First-principles data

| Compound | Space group | Case | Functional | Remark | Result | expt. |
|---|---|---|---|---|---|---|
| Rb4SeSO6 | P3m1 | - | r²SCAN | doubtful | hole mass (harmonic mean over directions) 5.214 m_e | - |
| Zn3CdMg2O6 | P3m1 | - | r²SCAN | - | lowest optical phonon at the zone centre (negative if imaginary) 64.54 cm⁻¹; mean electronic relative permittivity 4.259; long-wavelength refractive index (mean over directions) 2.064 | - |
| L12 InPt3 | - | (111) plane strained biaxially by +1.6% | r2SCAN-L | - | calculated band gap 0.00 eV | unstrained InPt3 (Cu3Au type, Pm-3m): band gap 0 eV (a metal, no gap) |
| SnPt2TiCa | I-4m2 | - | OFR2 | - | volume 20.3 Å³/atom | - |
| ordered Mg0.5Cd0.5S | R3m | - | r²SCAN | - | lattice constant a 4.080 Å; lattice constant c 19.96 Å; density 3.476 g/cm³; mean distance to the nearest neighbour 2.471 Å; shortest distance from S to its first shell of neighbours 2.442 Å; longest distance from S to its first shell of neighbours 2.546 Å | - |
| Zn4SSe2Te | I-4 | - | GGA-PBEsol | - | elastic constant C33 86.91 GPa; elastic constant C44 38.85 GPa; Poisson's ratio (Hill average) 0.305; longitudinal speed of sound in a polycrystal 4.389 km/s; transverse speed of sound in a polycrystal 2.326 km/s; elastic Debye temperature 273.0 K | - |
| Ga5Al2P3Sb4 | R3m | at 1.5 GPa | GGA-PBEsol | without LO-TO splitting | highest zone-center phonon 442 cm-1 | - |
| CuSbTe | C2/c | - | B3PW91 | doubtful | calculated smallest direct gap 0.723 eV | - |
| Al3CoRu2 | P4/mmm | - | HSE06 | - | density of states within about 0.2 eV of the Fermi level 0.352 states/eV per atom; shear modulus (Hill average) 132.7 GPa; Young's modulus (Hill average) 329.8 GPa; elastic constant C11 387.2 GPa; elastic constant C12 115.5 GPa; elastic constant C13 131.9 GPa | - |
| Mg3SnO | Pm-3m | - | GGA-PBEsol | - | volume 16.4 Å³/atom | - |
| ordered RbGaBr2.5Cl0.5 | P1 | - | GGA-PBEsol | - | bulk modulus 8 GPa | - |
| Ni2AgRu3 | P3m1 | - | WC | - | density of states within about 0.2 eV of the Fermi level 1.104 states/eV per atom; spin polarisation near the Fermi level -32.52 %; largest spin moment on one atom 0.393 μB | - |